We ran r2SCAN+rVV10 on Pnma YScO3(100) on Pnma NaMgF3(001) and found that its work of separation (WoS) is 2.15 J/m2, its shortest interatomic distance across the interface is 1.99 Å and its interfacial dipole energy is 0.566 eV. We ran r2SCAN+rVV10 on tetragonal Sn(100)/cubic SrTl(110) and found that its work of separation (WoS) is 1.24 J/m2, its shortest interatomic distance across the interface is 3.26 Å and its work function difference (film minus the substrate) is 1.02 eV. When palmierite-type Ba3V2O8 is calculated with r²SCAN, the G is 35 GPa and the E is 92 GPa. We ran r2SCAN+rVV10 with HSE06 band edges on a tetragonal InGaSb2(112) [zincblende (110)]/tetragonal Th2N2Te(103) junction and found that its valence band offset of the film with respect to the substrate is 1.08 eV and its conduction band offset of the film with respect to the substrate is -0.857 eV.